DFT results

At the DD-PBE0 on HSE06 geometries level, an O_N-O_N pair in AlN (charge +1, spin 1/2, about Cs symmetry, nucleus: Al with 4 N at 1.88 to 1.90 Å, 5.3 Å from the atom with the most spin) (remark: this charge is never the stable one) shows a quadrupole coupling eQVzz/h of ²⁷Al of -1.60 MHz and a net spin on the atom (in its Voronoi cell) of 0.013 electrons.